Calculated properties

Compound & Symmetry & Method & Remark & Highest phonon wavenumber at q = 0 (without LO–TO splitting) [cm⁻¹] \\
\hline
MnTi4(PO4)6 & R-3 & r²SCAN+U & without LO-TO splitting & 1259 \\